r2SCAN shifted to the HSE06 gap run on ZrPd₂O₆ (#162) finished: optical absorption edge at 1 μm⁻¹ (direct transitions only) = 2.83 eV, theoretical excess of the optical onset over the energy gap = 0.02 eV, optical absorption edge at 10 μm⁻¹ (direct transitions only) = 2.97 eV, absorption coefficient at 589 nm from direct transitions = 0.00 per μm, η_max of an ideal 0.5 μm thick solar cell (direct transitions only) = 6.6 %
r2SCAN shifted to the HSE06 gap+SOC run on AuRbBr₂ (#166) finished: optical absorption edge at 1 μm⁻¹ (direct transitions only) = 4.89 eV, theoretical excess of the optical onset over the energy gap = 0.73 eV, optical absorption edge at 10 μm⁻¹ (direct transitions only) = 6.02 eV, absorption coefficient at 589 nm from direct transitions = 0.00 per μm, η_max of an ideal 0.5 μm thick solar cell (direct transitions only) = 0.0 %
r2SCAN+rVV10 shifted to the HSE06 gap run on DyCo(CN)₆·4H₂O (#63) (remark: 4f levels left out) finished: optical absorption edge at 1 μm⁻¹ (direct transitions only) = 6.96 eV, theoretical excess of the optical onset over the energy gap = 0.20 eV, optical absorption edge at 10 μm⁻¹ (direct transitions only) = 7.65 eV, absorption coefficient at 589 nm from direct transitions = 0.00 per μm, η_max of an ideal 0.5 μm thick solar cell (direct transitions only) = 0.0 %
r2SCAN+rVV10 shifted to the HSE06 gap run on C₁₃H₁₅ClN₂O (#4) finished: optical absorption edge at 1 μm⁻¹ (direct transitions only) = 3.56 eV, theoretical excess of the optical onset over the energy gap = 0.10 eV, optical absorption edge at 10 μm⁻¹ (direct transitions only) = 3.74 eV, absorption coefficient at 589 nm from direct transitions = 0.00 per μm, η_max of an ideal 0.5 μm thick solar cell (direct transitions only) = 1.1 %
r2SCAN+U+rVV10 shifted to the HSE06 gap run on C4H8O8V (Aea2) finished: optical absorption edge at 1 μm⁻¹ (direct transitions only) = 4.47 eV, theoretical excess of the optical onset over the energy gap = 0.04 eV, optical absorption edge at 10 μm⁻¹ (direct transitions only) = 6.08 eV, absorption coefficient at 589 nm from direct transitions = 0.00 per μm, η_max of an ideal 0.5 μm thick solar cell (direct transitions only) = 0.0 %
r2SCAN+rVV10 shifted to the HSE06 gap run on C₅H₈N₂O₃ (#4) finished: optical absorption edge at 1 μm⁻¹ (direct transitions only) = 6.14 eV, theoretical excess of the optical onset over the energy gap = 0.14 eV, optical absorption edge at 10 μm⁻¹ (direct transitions only) = 6.26 eV, absorption coefficient at 589 nm from direct transitions = 0.00 per μm, η_max of an ideal 0.5 μm thick solar cell (direct transitions only) = 0.0 %
r2SCAN+rVV10 shifted to the HSE06 gap run on ZnK₂SiSe₄ (#70) finished: optical absorption edge at 1 μm⁻¹ (direct transitions only) = 3.87 eV, theoretical excess of the optical onset over the energy gap = 0.29 eV, optical absorption edge at 10 μm⁻¹ (direct transitions only) = 4.13 eV, absorption coefficient at 589 nm from direct transitions = 0.00 per μm, η_max of an ideal 0.5 μm thick solar cell (direct transitions only) = 0.2 %
r2SCAN shifted to the HSE06 gap run on AlBiO₃ (#62) finished: optical absorption edge at 1 μm⁻¹ (direct transitions only) = 3.68 eV, theoretical excess of the optical onset over the energy gap = 0.21 eV, optical absorption edge at 10 μm⁻¹ (direct transitions only) = 4.13 eV, absorption coefficient at 589 nm from direct transitions = 0.00 per μm, η_max of an ideal 0.5 μm thick solar cell (direct transitions only) = 0.6 %